Computed values

crystal, case, functional, remark, result
a-HfO2 (6.7 OH/nm²), "reaction O-H* + PH3 → O-PH2* + H2, surface cell area 1.19 nm², p = 10 Pa", transition-state theory on rev-vdW-DF2//r²SCAN+rVV10, this method missed its lab check on sticking probabilities; a lower path may exist; one patch of a glass that a learned potential made; with estimated vibrations, "log10 of the net turnover frequency in s⁻¹ at 150 °C, neglecting competing reactions -21.6; log10 of the net turnover frequency in s⁻¹ at 250 °C, neglecting competing reactions -17.3; log10 of the net turnover frequency in s⁻¹ at 350 °C, neglecting competing reactions -14.3; log10 of the net turnover frequency in s⁻¹ at 450 °C, neglecting competing reactions -12.2"
a-Al2O3 (7.2 OH/nm²), "reaction Mo(cht)(CO)3 → Mo(cht)(CO)2* + CO (Mo(cht)(CO)3 = tricarbonyl(cycloheptatriene)molybdenum) at a full inhibitor layer of butylphosphonic acid (bound by BuPO3H2 + OH* → PC4H10O3* + H2O; 5.4 per nm²), surface cell area 1.11 nm², p = 10 Pa", transition-state theory on optB88-vdW//r²SCAN+rVV10, "not checked against measurements; from a constrained structure, not a true saddle; one patch of a glass that a learned potential made; the final products' energy is unknown; the reference layer relaxed to a lower form; the slab has a lower form; with estimated vibrations", "log10 of the net turnover frequency in s⁻¹ at 150 °C, neglecting competing reactions -158.6; log10 of the net turnover frequency in s⁻¹ at 250 °C, neglecting competing reactions -128.7; log10 of the net turnover frequency in s⁻¹ at 350 °C, neglecting competing reactions -108.4"
a-Ta2O5 (4.7 OH/nm²), "reaction Hf(NMe2)4 → HfC8H24N4(H2)* (in which the surface's O-H bond parts, with what it took from the surface in brackets; Hf(NMe2)4 = tetrakis(dimethylamido)hafnium), surface cell area 1.27 nm², p = 10 Pa", transition-state theory on rev-vdW-DF2//r²SCAN+rVV10, "this method missed its lab check on sticking probabilities; no saddle was found; one patch of a glass that a learned potential made; the product can fall back, so it assumes a further step that takes 1 s; the slab has a lower form", "log10 of the net turnover frequency in s⁻¹ at 150 °C, neglecting competing reactions 4.1; log10 of the net turnover frequency in s⁻¹ at 250 °C, neglecting competing reactions 3.9; log10 of the net turnover frequency in s⁻¹ at 350 °C, neglecting competing reactions 0.5; log10 of the net turnover frequency in s⁻¹ at 450 °C, neglecting competing reactions -2.3"
clean (0001) surface of ruthenium, "reaction Ru(tmm)(CO)3 → C7H5O3Ru* + H* (by C-H scission; Ru(tmm)(CO)3 = tricarbonyl(trimethylenemethane)ruthenium) at a full inhibitor layer of ethanethiol (bound by EtSH → C2H5S* + ½ H2; 6.3 per nm²), less one molecule per cell,, surface cell area 1.57 nm², p = 10 Pa", transition-state theory on optB88-vdW//r²SCAN+rVV10, "not checked against measurements; an unconfirmed saddle; assumes that the H is carried off; the inhibitors move aside, over an unknown barrier; with estimated vibrations", "log10 of the net turnover frequency in s⁻¹ at 150 °C, neglecting competing reactions -20.1; log10 of the net turnover frequency in s⁻¹ at 250 °C, neglecting competing reactions -16.5; log10 of the net turnover frequency in s⁻¹ at 350 °C, neglecting competing reactions -14.0"
"OH- and NH-terminated β-Si3N4(0001) (6.0 OH/nm², 6.0 NH/nm²)", "reaction O-H* + SiMe3(NMe2) → O-SiMe3* + HNMe2 (SiMe3(NMe2) = (dimethylamino)trimethylsilane), surface cell area 1.50 nm², p = 10 Pa", transition-state theory on r²SCAN+rVV10, this method missed its lab check on sticking probabilities; a higher saddle may lie on the way; the saddle covers only part of the step; the slab has a lower form, "log10 of the net turnover frequency in s⁻¹ at 150 °C, neglecting competing reactions -0.4; log10 of the net turnover frequency in s⁻¹ at 250 °C, neglecting competing reactions -0.9; log10 of the net turnover frequency in s⁻¹ at 350 °C, neglecting competing reactions -1.2; log10 of the net turnover frequency in s⁻¹ at 450 °C, neglecting competing reactions -1.4"
clean (110) surface of tungsten, "reaction [C2H3O2]* + Mo(NtBu)2(NMe2)2 → NMe2* + [C2H3O2]Mo(NtBu)2(NMe2)* (Mo(NtBu)2(NMe2)2 = bis(tert-butylimido)bis(dimethylamido)molybdenum) at a full inhibitor layer of acetic acid (bound by AcOH → C2H3O2* + ½ H2; 7.4 per nm²), less one molecule per cell,, surface cell area 1.48 nm², p = 10 Pa", transition-state theory on rev-vdW-DF2//r²SCAN+rVV10, "not checked against measurements; from a constrained structure, not a true saddle; the final products' energy is unknown; with estimated vibrations", "log10 of the net turnover frequency in s⁻¹ at 150 °C, neglecting competing reactions -62.5; log10 of the net turnover frequency in s⁻¹ at 250 °C, neglecting competing reactions -51.8; log10 of the net turnover frequency in s⁻¹ at 350 °C, neglecting competing reactions -44.5"
clean (111) surface of copper, "reaction [CH3S]* + HfCl4 → Cl* + [CH3S]HfCl3 at a full inhibitor layer of methanethiol (bound by MeSH → CH3S* + ½ H2; 6.1 per nm²), surface cell area 1.48 nm², p = 10 Pa", transition-state theory on r²SCAN+rVV10, "not checked against measurements; from a constrained structure, not a true saddle; the separated products may be too high; with estimated vibrations", "log10 of the net turnover frequency in s⁻¹ at 150 °C, neglecting competing reactions -4.0; log10 of the net turnover frequency in s⁻¹ at 250 °C, neglecting competing reactions -2.2; log10 of the net turnover frequency in s⁻¹ at 350 °C, neglecting competing reactions -1.0"
clean (110) surface of molybdenum, "reaction [CH3S]* + MoO2Cl2 → Cl* + [CH3S]MoO2Cl at a full inhibitor layer of methanethiol (bound by MeSH → CH3S* + ½ H2; 7.8 per nm²), surface cell area 1.54 nm², p = 10 Pa", transition-state theory on rev-vdW-DF2//r²SCAN+rVV10, "not checked against measurements; an unconfirmed saddle; the adsorbed precursor is ionized, so this holds only at about one per cell; with estimated vibrations", "log10 of the net turnover frequency in s⁻¹ at 250 °C, neglecting competing reactions -10.6; log10 of the net turnover frequency in s⁻¹ at 400 °C, neglecting competing reactions -8.5; log10 of the net turnover frequency in s⁻¹ at 550 °C, neglecting competing reactions -7.1"
amorphous SiO2 with 4.1 OH per nm², "reaction [C7H17NO2Si]H* + Hf(NMe2)4 → [C7H17NO2Si]Hf(NMe2)3* + HNMe2 (Hf(NMe2)4 = tetrakis(dimethylamido)hafnium) at a full inhibitor layer of (3-aminopropyl)triethoxysilane (bound by APTES + H* → SiC7H18NO2* + C2H6O; 1.4 per nm²), 1.45 nm² cell, gas at 10 Pa", transition-state theory on optB88-vdW//r²SCAN+rVV10, not checked against measurements; a higher saddle may lie on the way; one patch of a glass that a learned potential made; the slab has a lower form; with estimated vibrations, "log10 of the net turnover frequency in s⁻¹ at 150 °C, neglecting competing reactions 3.3; log10 of the net turnover frequency in s⁻¹ at 250 °C, neglecting competing reactions 2.2; log10 of the net turnover frequency in s⁻¹ at 350 °C, neglecting competing reactions 1.4"
"hydroxylated m-ZrO2(-111), bridging OH coverage 4.5 nm⁻²", "reaction C4H12NSi* + H2O → C4H13NOSi + H* at a full inhibitor layer of bis(dimethylamino)dimethylsilane (bound by SiMe2(NMe2)2 + H* → SiC4H12N* + C2H7N; 2.3 per nm²), surface cell area 1.33 nm², p = 10 Pa", transition-state theory on r²SCAN+rVV10, this method missed its lab check on layers' densities and losses; a higher saddle may lie on the way; with estimated vibrations, "log10 of the net turnover frequency in s⁻¹ at 150 °C, neglecting competing reactions -5.4; log10 of the net turnover frequency in s⁻¹ at 250 °C, neglecting competing reactions -4.0; log10 of the net turnover frequency in s⁻¹ at 350 °C, neglecting competing reactions -3.3; log10 of the net turnover frequency in s⁻¹ at 450 °C, neglecting competing reactions -2.8"
clean (100) surface of TiN, "reaction C6H6 → C6H5* + H* (by C-H scission, with the H going to the surface's N), surface cell area 1.16 nm², p = 10 Pa", transition-state theory on rev-vdW-DF2//r²SCAN+rVV10, "this method missed its lab check on sticking probabilities; its electronic state is in doubt; the product can fall back, so it assumes a further step that takes 1 s; with estimated vibrations", "log10 of the net turnover frequency in s⁻¹ at 150 °C, neglecting competing reactions -19.8; log10 of the net turnover frequency in s⁻¹ at 250 °C, neglecting competing reactions -18.2; log10 of the net turnover frequency in s⁻¹ at 350 °C, neglecting competing reactions -17.0; log10 of the net turnover frequency in s⁻¹ at 450 °C, neglecting competing reactions -16.2"
"amorphous WO3 with an OH density of 4.1 nm⁻², as a model of native W oxide", "reaction Ru(dmbd)(CO)3 → Ru(dmbd)(CO)2* + CO (Ru(dmbd)(CO)3 = tricarbonyl(2,3-dimethylbutadiene)ruthenium), surface cell area 1.46 nm², p = 10 Pa", transition-state theory on rev-vdW-DF2//r²SCAN+rVV10, this method missed its lab check on sticking probabilities; a lower path may exist; one patch of a glass that a learned potential made, "log10 of the net turnover frequency in s⁻¹ at 150 °C, neglecting competing reactions -12.7; log10 of the net turnover frequency in s⁻¹ at 250 °C, neglecting competing reactions -10.5; log10 of the net turnover frequency in s⁻¹ at 350 °C, neglecting competing reactions -8.9; log10 of the net turnover frequency in s⁻¹ at 450 °C, neglecting competing reactions -7.8"
H/Si(100)-(2×1) at one H per dimer atom, "reaction Ru(C6H6)(chd) → Ru(C6H6)* + chd (Ru(C6H6)(chd) = (benzene)(1,3-cyclohexadiene)ruthenium), surface cell area 1.18 nm², p = 10 Pa", transition-state theory on r²SCAN+rVV10, "this method missed its lab check on sticking probabilities; a lower path may exist; from a constrained structure, not a true saddle; the adsorbed product is no minimum; the products lie above the transition state; with estimated vibrations", "log10 of the net turnover frequency in s⁻¹ at 150 °C, neglecting competing reactions -13.3; log10 of the net turnover frequency in s⁻¹ at 250 °C, neglecting competing reactions -10.9; log10 of the net turnover frequency in s⁻¹ at 350 °C, neglecting competing reactions -9.3; log10 of the net turnover frequency in s⁻¹ at 450 °C, neglecting competing reactions -8.0"
"bare tetragonal W2N(001), of the β-Mo2N type", "reaction aniline → C6H6N* + H* (by C-H scission, on the surface's metal atoms), surface cell area 1.46 nm², p = 10 Pa", transition-state theory on rev-vdW-DF2//r²SCAN+rVV10, this method missed its lab check on sticking probabilities; assumes that the H is carried off; its electronic state is in doubt; the slab has a lower form, "log10 of the net turnover frequency in s⁻¹ at 150 °C, neglecting competing reactions 4.4; log10 of the net turnover frequency in s⁻¹ at 250 °C, neglecting competing reactions 4.4; log10 of the net turnover frequency in s⁻¹ at 350 °C, neglecting competing reactions 4.3; log10 of the net turnover frequency in s⁻¹ at 450 °C, neglecting competing reactions 4.3"